| compound | space group | method | result |
|---|---|---|---|
| C10H11NO4 | P-1 | r2SCAN+rVV10 shifted to the HSE06 gap | refractive index extrapolated to infinite wavelength 1.76; high-frequency dielectric constant 3.09; refractive index n (λ = 589 nm) 1.82; zero-frequency electronic birefringence Δn(0) 0.384; birefringence at 589 nm 0.464; Vd 16 |
| In2BiSe4I | Pnma | r2SCAN+rVV10 shifted to the HSE06 gap | refractive index extrapolated to infinite wavelength 2.91; high-frequency dielectric constant 8.48; refractive index n (λ = 589 nm) 3.38; zero-frequency electronic birefringence Δn(0) 0.157; birefringence at 589 nm 0.239; direct optical absorption onset E_onset at 1 μm⁻¹ 2.21 eV |
| TlK5Cl6 | C2/m | r2SCAN shifted to the HSE06 gap + SOC | refractive index extrapolated to infinite wavelength 1.65; high-frequency dielectric constant 2.72; refractive index n (λ = 589 nm) 1.68; zero-frequency electronic birefringence Δn(0) 0.000; birefringence at 589 nm 0.001; Vd 32 |
| HfNa2SeS2 | C2/m | r2SCAN shifted to the HSE06 gap | refractive index extrapolated to infinite wavelength 2.38; high-frequency dielectric constant 5.64; refractive index n (λ = 589 nm) 2.55; zero-frequency electronic birefringence Δn(0) 0.132; birefringence at 589 nm 0.187; Vd 9.4 |
| C30H28Cu2N6O12 | P-1 | r2SCAN+rVV10 shifted to the HSE06 gap | refractive index extrapolated to infinite wavelength 1.77; high-frequency dielectric constant 3.12; refractive index n (λ = 589 nm) 1.81; zero-frequency electronic birefringence Δn(0) 0.192; birefringence at 589 nm 0.212; Vd 25 |
| InZnTlCl6 | P312 | r2SCAN+rVV10 shifted to the HSE06 gap | refractive index extrapolated to infinite wavelength 1.85; high-frequency dielectric constant 3.40; refractive index n (λ = 589 nm) 1.89; zero-frequency electronic birefringence Δn(0) 0.014; birefringence at 589 nm 0.016; Vd 29 |
| Cu5O2(AsO4)2 | P-1 | r2SCAN shifted to the HSE06 gap | refractive index extrapolated to infinite wavelength 2.03; high-frequency dielectric constant 4.12; refractive index n (λ = 589 nm) 2.12; zero-frequency electronic birefringence Δn(0) 0.202; birefringence at 589 nm 0.241; Vd 14 |
| KBr7 | Cmcm | r2SCAN+rVV10 shifted to the HSE06 gap | refractive index extrapolated to infinite wavelength 2.12; high-frequency dielectric constant 4.49; refractive index n (λ = 589 nm) 2.40; zero-frequency electronic birefringence Δn(0) 0.868; birefringence at 589 nm 1.000; direct optical absorption onset E_onset at 1 μm⁻¹ 2.18 eV |